Relaxed structures from a DFT study of the reaction TaF* → Ta* + F* on Si-terminated TaSi2(10-12) precovered with 3.9 Cl per nm²

They can include metastable forms and reference structures, such as a clean host or a free molecule. Learned potentials proposed many of the starting structures, and made any amorphous part.

A slab (Cl6Si60Ta27), relaxed in rev-vdW-DF2 with the first 45 atoms held:
93
Lattice="14.3049 0 0 -4.6427 10.6756 0 0 0 22.5" pbc="T T F"
Si 10.787 1.638 6
Si 6.519 2.264 6.038
Si -0.298 5.197 6
Si 9.74 5.822 6.038
Si 2.923 8.755 6
Si -1.344 9.381 6.038
Si 13.721 0.529 6.488
Si 2.636 4.087 6.488
Si 5.857 7.646 6.488
Ta 8.317 0.564 6.88
Si 4.068 1.101 6.86
Ta 11.538 4.123 6.88
Si 7.289 4.66 6.86
Ta 0.454 7.681 6.88
Si 10.509 8.218 6.86
Ta 0.257 3.004 7.31
Ta 3.478 6.563 7.31
Ta 6.698 10.121 7.31
Ta 1.67 0.107 7.74
Ta 4.891 3.665 7.74
Ta 8.112 7.224 7.74
Si 9.069 3.049 7.759
Si -2.015 6.607 7.759
Si 1.205 10.166 7.759
Si 12.182 1.921 8.132
Si 1.098 5.48 8.132
Si 4.319 9.038 8.132
Si 6.761 2.045 8.581
Si 2.493 2.671 8.62
Si 9.981 5.604 8.581
Si 5.714 6.229 8.62
Si -1.103 9.162 8.581
Si 8.935 9.788 8.62
Si 9.695 0.936 9.069
Si -1.389 4.494 9.069
Si 1.831 8.053 9.069
Si 0.042 1.508 9.442
Si 3.263 5.067 9.442
Si 6.483 8.625 9.442
Ta 4.291 0.971 9.461
Ta 7.512 4.53 9.461
Ta 10.733 8.088 9.461
Ta 10.536 3.411 9.891
Ta -0.548 6.97 9.891
Ta 2.672 10.528 9.891
Ta 11.955 0.525 10.284
Si 5.064 3.44 10.325
Ta 0.869 4.075 10.281
Si 8.271 7.005 10.322
Ta 4.085 7.638 10.283
Si -2.8 10.571 10.322
Si 8.188 2.317 10.691
Si 11.4 5.885 10.695
Si 0.315 9.447 10.694
Si 12.78 3.091 11.135
Si 1.687 6.646 11.141
Si 5.893 6.004 11.241
Si 9.109 9.567 11.245
Si 4.91 10.209 11.158
Si 2.667 2.445 11.26
Si 5.654 1.338 11.738
Si 8.898 4.911 11.749
Si -2.184 8.475 11.732
Ta 0.25 1.428 11.983
Ta 3.474 4.984 11.992
Ta 6.694 8.549 11.988
Si 10.432 1.872 12.193
Si -0.66 5.45 12.166
Si 2.536 9.007 12.15
Ta 3.342 0.235 12.411
Ta 6.546 3.797 12.434
Ta 9.766 7.367 12.409
Ta 7.901 0.851 12.812
Ta 11.175 4.392 12.809
Si 12.207 0.308 12.913
Si 1.072 3.841 12.924
Si 4.313 7.394 12.92
Ta 0.074 8.013 12.851
Si 4.205 2.804 13.138
Si 7.411 6.379 13.129
Si -3.672 9.937 13.134
Si 8.855 3.133 13.495
Si 1.782 6.238 13.547
Si -2.241 6.689 13.485
Si 4.919 9.742 13.58
Si 1.096 10.345 13.612
Si 12.975 2.711 13.725
Cl 9.767 8.706 14.746
Cl 3.376 1.568 14.761
Cl 6.569 5.149 14.758
Cl 9.968 4.029 15.147
Cl -1.202 7.685 15.134
Cl -0.984 2.302 15.778
